Calculated properties

KNa2LiBe2F8 (P-3) by r2SCAN => formation energy per atom -3.29 eV per atom
double perovskite NiMnSc$_{2}$O$_{6}$ by r2SCAN+U => formation energy per atom -2.78 eV per atom
orthorhombic CuHg$_{2}$AsSe$_{4}$ (Cmc2$_{1}$, orthorhombic) by r2SCAN+rVV10 => formation energy per atom -0.19 eV per atom
tetragonal BaMg$_{2}$Sb$_{2}$ (I4/mmm, tetragonal) by r2SCAN+rVV10 => formation energy per atom -0.92 eV per atom
CsAgF2 (I4/mcm) by r2SCAN+rVV10 => formation energy per atom -2.03 eV per atom
ZrPdIn (P-62c) by PBE => formation energy per atom -0.60 eV per atom
tetragonal Mg$_{2}$RhH$_{5}$ (P4/nmm, tetragonal) by r2SCAN => formation energy per atom -0.38 eV per atom
tetragonal Be$_{4}$BN (P4/mmm, tetragonal) by r2SCAN => formation energy per atom -0.32 eV per atom
cubic LuCu$_{4}$Ag (F$\bar{4}$3m, cubic) by r2SCAN => formation energy per atom -0.23 eV per atom
RuK2SbO6 (#195) by r2SCAN => formation energy per atom -1.58 eV per atom
Na2Be2GeSe (Pmm2) by r2SCAN+rVV10 => formation energy per atom -0.34 eV per atom
CaTiN2 (I-42d) by r2SCAN+rVV10 => formation energy per atom -1.61 eV per atom
orthorhombic Pt$_{2}$ZnBi$_{2}$ (Immm, orthorhombic) by r2SCAN => formation energy per atom -0.23 eV per atom
hexagonal Zr$_{2}$ZnN (P6$_{3}$/mmc, hexagonal) by r2SCAN+rVV10 => formation energy per atom -1.10 eV per atom
cubic Cs$_{3}$TlF$_{6}$ (Fm$\bar{3}$m, cubic) by r2SCAN => formation energy per atom -2.62 eV per atom
rhombohedral MgZrF$_{6}$ (R$\bar{3}$, rhombohedral) by r2SCAN0 => formation energy per atom -4.09 eV per atom
cubic Ag$_{4}$BeF$_{4}$ (F$\bar{4}$3m, cubic) by HSE06 => formation energy per atom -1.55 eV per atom
Mo3Te3Se (R-3) by r2SCAN+rVV10 => formation energy per atom -0.36 eV per atom
orthorhombic Rb$_{2}$AgVS$_{4}$ (Fddd, orthorhombic) by r2SCAN => formation energy per atom -1.11 eV per atom
KV2P2 (I4/mmm) by r2SCAN => formation energy per atom -0.70 eV per atom
monoclinic B$_{9}$O (C2/m, monoclinic) by r2SCAN => formation energy per atom -0.51 eV per atom
KIr2Cd3In6 (P6/mmm) by r2SCAN => formation energy per atom -0.22 eV per atom
monoclinic NH$_{4}$PBr$_{4}$ (C2/m, monoclinic) by r2SCAN+D4 => formation energy per atom -0.49 eV per atom
cubic Rb$_{2}$NaSbBr$_{6}$ (Fm$\bar{3}$m, cubic) by HSEsol => formation energy per atom -1.36 eV per atom
tetragonal TiBeC (P4/nmm, tetragonal) by PBE => formation energy per atom -0.39 eV per atom
NiSbSe (P213) by r2SCAN => formation energy per atom -0.31 eV per atom
orthorhombic BaFe$_{2}$O$_{4}$ (Ama2, orthorhombic) by PBE => formation energy per atom -1.86 eV per atom
orthorhombic Cs$_{2}$CoCrS$_{4}$ (Fddd, orthorhombic) by r2SCAN+rVV10 => formation energy per atom -1.07 eV per atom
triclinic BaIn$_{3}$S$_{5}$Cl (P1, triclinic) by r2SCAN+rVV10 => formation energy per atom -1.19 eV per atom
tetragonal Na$_{2}$CdSbS$_{4}$ (P$\bar{4}$, tetragonal) by r2SCAN => formation energy per atom -0.74 eV per atom
tetragonal Li$_{7}$SiF$_{3}$ (P4/mmm, tetragonal) by r2SCAN => formation energy per atom -1.64 eV per atom
Ba2CrNbO6 (Fm-3m) by PBE => formation energy per atom -2.71 eV per atom